S_Br in ThBrCl in P2_1/m (substituted fraction x = 1/8) was studied in HSE06+D3(BJ), where its N(E) within ~0.4 eV of EF equals 0.322 states/eV per atom.

Within AM05, Xe_i^0 in PtRh2S4 in I4_1/amd (28 atoms/cell) is found to have a N(E) within ~0.4 eV of EF of 0.424 states/eV per atom.

Se_S (site 1 of 4) in ZrTaMo2S8 in P-6m2 (substituted fraction x = 1/32) was studied in MS0, where its N(E) within ~0.4 eV of EF equals 0.263 states/eV per atom.

Within optB86b-vdW, Cr3CN in Cmcm is found to have a N(E) within ~0.4 eV of EF of 0.889 states/eV per atom.